DFT results

Formula, Symmetry, System, Method, Remark, Result
TiSi2, Fddd, "W on Si's site, with a the shortest axis and c the longest", LAK + defect scattering theory, not checked against measurements, "Δρ0,avg/c in the dilute limit 25.5 μΩ cm per at.%"
AuAl2, Fm-3m, Al vacancy, LAK + defect scattering theory, not checked against measurements; spin-orbit coupling would change it, dρ_0/dc (c → 0) 10.5 μΩ cm per at.%